{"formula": "La2AlRuO6", "sg": "R-3", "xc": "SevenNet-0 (machine-learned potential)", "bulk modulus [GPa]": 174}
{"formula": "CdMnS2", "sg": "Cm, monoclinic", "xc": "PET-OMat-S+D3(BJ) (machine-learned potential)", "bulk modulus [GPa]": 61}
{"formula": "Pb2FeCoO6", "sg": "Fm-3m, cubic", "xc": "PET-OMat-S (machine-learned potential)", "bulk modulus [GPa]": 121}
{"formula": "Y2Sc4AlN7", "sg": "R3m", "xc": "PET-OMat-S (machine-learned potential)", "bulk modulus [GPa]": 183}